DFT results

According to r2SCAN on HSE06 geometries, the Zn$_\text{Si}$–Ge$_\text{Si}$ center in diamond cubic Si (charge +1, spin 3/2, about C3v symmetry, nucleus: Si with 3 Si at 2.35 to 2.36 Å and 1 Ge at 2.39 Å, 3.95 Å from the atom with the most spin, mean of 3 alike) (remark: the ground state is unsure; probably depends on the cell's size; sensitive to the k-mesh; the isotropic part lacks core polarization) has a ²⁹Si Fermi contact term of -1.77 MHz and an anisotropic part b of the silicon-29 hyperfine interaction (where A∥ = a + 2b) of -1.44 MHz.